DD-PBE0 on HSE06 geometries gives the P<sub>Si</sub>–O<sub>i</sub> complex in 4H-SiC (4H polytype, charge 0, spin 1/2, on the hexagonal site of Si, about Cs symmetry, nucleus: C with 1 P at 1.81 Å and 3 Si at 1.90 Å, 1.81 Å from the atom with the most spin, mean of 2 alike) (remark: this charge is never the stable one) an A<sub>iso</sub>(¹³C) of 55.3 MHz, a b(¹³C) (where A∥ = a + 2b) of 3.24 MHz and a N↑ − N↓ in the atom's Voronoi cell of 0.054 electrons.
DD-PBE0 on HSE06 geometries gives the point defect Cu<sub>C</sub> in diamond (C) (charge 0, spin 3/2, about Td symmetry, nucleus: C with 3 C at 1.50 Å and 1 Cu at 1.79 Å, 1.79 Å from the atom with the most spin, mean of 4 alike) an A<sub>iso</sub>(¹³C) of 20.7 MHz, a b(¹³C) (where A∥ = a + 2b) of 15.2 MHz and a N↑ − N↓ in the atom's Voronoi cell of 0.370 electrons.